tetragonal YbTaRu2 (space group P4/mmm)
functional: r²SCAN
Ta-site Vzz: 1.40 ×10²¹ V/m²
η of the EFG at Ta: 0.00
unsigned quadrupole coupling constant (QCC) of Ta: 108 MHz
highest Ta NQR frequency: 23.0 MHz
Ru-site Vzz: 2.16 ×10²¹ V/m²
η of the EFG at Ru: 0.00

tetragonal Ti3Fe2Be (space group P4/mmm)
functional: r²SCAN
imaginary dielectric function ε2 (interband only) at 3 eV: 30
imaginary dielectric function ε2 (interband only) at 5 eV: 8.9

tetragonal Mg5Au4Bi (space group P4/mmm)
functional: r²SCAN
5d orbital population per Au atom (occupied states): 9.8
Au 5d-band center vs. EF (occupied states): -5.10 eV
6s orbital population per Bi atom (occupied states): 1.9
Bi 6s-band center vs. EF (occupied states): -11.13 eV
6p orbital population per Bi atom (occupied states): 3.8
Bi 6p-band center vs. EF (occupied states): -3.10 eV

orthorhombic LaPdGa4 (space group Cmcm)
functional: r²SCAN
unsigned quadrupole coupling constant (QCC) of Pd: 21.7 MHz
highest Pd NQR frequency: 5.84 MHz

orthorhombic Pd13Pt3 (space group Amm2)
functional: r²SCAN
magnitude of the spin contribution to the palladium magnetic moment in the presence of SOC: 0.33 μ_B
magnitude of the spin contribution to the platinum magnetic moment in the presence of SOC: 0.38 μ_B
total spin magnetization with SOC: 5.22 μB per formula unit

trigonal RbBiHgI6 (space group P312)
functional: r²SCAN+rVV10
unsigned quadrupole coupling constant (QCC) of Bi: 5.87 MHz
highest Bi NQR frequency: 0.978 MHz
I-site Vzz: -34.4 ×10²¹ V/m²
η of the EFG at I: 0.57
unsigned quadrupole coupling constant (QCC) of I: 573 MHz
highest I NQR frequency: 163 MHz

monoclinic BiSnS2Cl (space group C2/m)
functional: r²SCAN+rVV10 shifted to the HSE06 gap
refractive index in the long-wavelength limit: 3.26
ε∞: 10.6
index of refraction at 589 nm: 3.84
long-wavelength refractive-index anisotropy: 0.566
birefringence (λ = 589 nm): 0.950
direct absorption edge (α = 1 μm⁻¹): 1.40 eV

hexagonal Y3Ga4Ge2 (space group P-62m)
functional: r²SCAN
resistivity–mean free path product along the worst axis: 38.7 ×10⁻¹⁶ Ω m²

tetragonal FeAs2O4 (space group P4_2/mbc)
functional: r²SCAN+U
nearest-neighbour bond length d(As–O): 1.74 angstrom
nearest-neighbour bond length d(Fe–O): 2.07 angstrom

Pd4SnSb (space group Pnma), 119Sn Mössbauer spectrum
functional: r²SCAN
chemical isomer shift of tin relative to SnO2 or CaSnO3: 1.69 mm/s
QS(Sn): -1.43 mm/s
Sn-site Vzz: 17.0 ×10²¹ V/m²
η of the EFG at Sn: 0.33

Tl-1212 TlSr2YCu2O7
functional: r²SCAN
energy separation to the next valence band of the same spin: 0.00 eV

BaCuSbTe3 (space group P21/m)
functional: HSE
calculated energy band gap: 1.1 eV

orthorhombic YbNiIn2 (space group Cmcm)
functional: r²SCAN
remark: One structure of this formula that might lie lower, YbNiIn2 (a second form in space group Cmcm, with 40 atoms in its primitive cell), went uncalculated, so the energy above the hull may be too low
E_above_hull: 0.0 meV atom⁻¹

orthorhombic Mg2MnVN4 (space group Pmn2_1)
functional: r²SCAN
nearest-neighbour bond length d(V–N): 1.78 angstrom
nearest-neighbour bond length d(Mn–N): 1.92 angstrom
nearest-neighbour bond length d(Mg–N): 2.05 angstrom

trigonal RbTlPaBr6 (space group P-31c)
functional: r²SCAN+rVV10
energy separation to the next valence band of the same spin: 0.00 eV
E_VBM − E_VBM(opposite spin): 1.86 eV

C12H12AgN3O5 (space group P-1)
functional: HSE
calculated direct gap Eg^dir: 3.46 eV
bandgap calculated with spin–orbit coupling (SOC): 3.40 eV